DFT results

## IrCu (R-3m, no. 166), initial space group C2/m
PBEsol results
theoretical density: 16.38 g/cm^3
average nearest-neighbor distance ⟨d<sub>NN</sub>⟩: 2.613 angstrom
unit-cell edge length a: 2.661 angstrom
unit cell dimension c: 12.68 angstrom
shortest Ir nearest-neighbor distance: 2.613 angstrom

## AgBPb (P6<sub>3</sub>/mmc, no. 194)
PBEsol results
theoretical density: 9.573 g/cm^3
average nearest-neighbor distance ⟨d<sub>NN</sub>⟩: 2.560 angstrom
unit-cell edge length a: 3.979 angstrom
unit cell dimension c: 8.245 angstrom
mean bond length between the Pb site and its 3 nearest neighbours: 2.297 angstrom